| Compound | Symmetry | System | Functional | Remark | Result |
|---|---|---|---|---|---|
| BaTiO3 | P4mm | brittle cleavage parallel to the (100) crystallographic plane, tetragonal perovskite structure, cut between atomic planes 1.99 Å apart, with Ti and O outermost on one side and Ba and O on the other | r2SCAN | in r2SCAN the structure is unstable, or nearly so, even before it's strained | bonds cut per unit area of the cleavage plane 24.5 per nm² |
| Be | P63/mmc | brittle cleavage parallel to the (10-11) crystallographic plane, cleaved between atomic layers spaced 1.43 Å apart | r2SCAN | - | bonds cut per unit area of the cleavage plane 76.0 per nm²; longitudinal modulus along the plane normal 339 GPa |
| C | Fd-3m | cleavage on the (100) plane, cut between atomic planes 0.89 Å apart | r2SCAN | - | bonds cut per unit area of the cleavage plane 31.6 per nm²; longitudinal modulus along the plane normal 1116 GPa |
| NbC | Fm-3m | cleavage on the (100) plane, cut between atomic planes 2.24 Å apart, with Nb and C outermost on both sides | r2SCAN | - | bonds cut per unit area of the cleavage plane 19.9 per nm²; longitudinal modulus along the plane normal 677 GPa |
| AuAl2 | Fm-3m | cleavage on the (111) plane, fluorite-type structure, cut between atomic planes 1.73 Å apart, with Al outermost on both sides | r2SCAN | - | bonds cut per unit area of the cleavage plane 32.0 per nm²; longitudinal modulus along the plane normal 192 GPa |
| BaF2 | Fm-3m | brittle cleavage parallel to the (211) crystallographic plane, fluorite phase, cleavage across a 1.26 Å interlayer gap, exposing barium and fluorine on each face | r2SCAN | - | bonds cut per unit area of the cleavage plane 34.0 per nm²; longitudinal modulus along the plane normal 96 GPa |
| LiF | Fm-3m | brittle cleavage parallel to the (110) crystallographic plane, lithium and fluorine in the top layer of each fracture surface, split between planes spaced 1.41 Å apart | r2SCAN | - | bonds cut per unit area of the cleavage plane 35.5 per nm²; longitudinal modulus along the plane normal 169 GPa |
| CoSi2 | Fm-3m | brittle cleavage parallel to the (100) crystallographic plane, fluorite, interlayer spacing at the cut 1.33 Å, complementary Co and Si terminations | r2SCAN | - | bonds cut per unit area of the cleavage plane 42.5 per nm²; longitudinal modulus along the plane normal 267 GPa |
| MoSi2 | I4/mmm | brittle cleavage parallel to the (001) crystallographic plane, C11b phase, cleavage between adjacent Si layers, interlayer spacing 1.33 Å | r2SCAN | - | bonds cut per unit area of the cleavage plane 58.5 per nm²; longitudinal modulus along the plane normal 539 GPa |
| NaCl | Fm-3m | cleavage on the (110) plane, cut between atomic planes 1.98 Å apart, with Na and Cl outermost on both sides | r2SCAN | - | bonds cut per unit area of the cleavage plane 18.1 per nm²; longitudinal modulus along the plane normal 50 GPa |
| Fe | Im-3m | cleavage on the (100) plane, cut between atomic planes 1.39 Å apart | PBEsol | - | bonds cut per unit area of the cleavage plane 77.2 per nm²; longitudinal modulus along the plane normal 329 GPa |
| Si | Fd-3m | brittle cleavage parallel to the (211) crystallographic plane, atoms of one plane partitioned between the two half-crystals | r2SCAN | this cut was chosen for its relaxed work, and a flat one may break fewer bonds | bonds cut per unit area of the cleavage plane 11.0 per nm² |
| AlN | P63mc | cleavage on the (11-20) plane, wurtzite structure, cut between atomic planes 1.55 Å apart, with Al and N outermost on both sides | r2SCAN | - | bonds cut per unit area of the cleavage plane 14.9 per nm²; longitudinal modulus along the plane normal 411 GPa |
| SiC | P63mc | brittle cleavage parallel to the (0001) crystallographic plane, Si/C-terminated surface pair of 4H, formed by parting adjacent atomic layers originally 1.89 Å apart | r2SCAN | - | bonds cut per unit area of the cleavage plane 12.2 per nm²; longitudinal modulus along the plane normal 578 GPa |
| SiO2 | P3121 | brittle cleavage parallel to the (0001) crystallographic plane, alpha-quartz lattice, cleavage through a 0.54 Å gap between atomic planes, exposing oxygen on both faces | r2SCAN | - | bonds cut per unit area of the cleavage plane 9.6 per nm²; longitudinal modulus along the plane normal 107 GPa |
| Ru | P63/mmc | brittle cleavage parallel to the (10-11) crystallographic plane, cleaved between atomic layers spaced 1.71 Å apart | r2SCAN | - | bonds cut per unit area of the cleavage plane 53.2 per nm²; longitudinal modulus along the plane normal 602 GPa |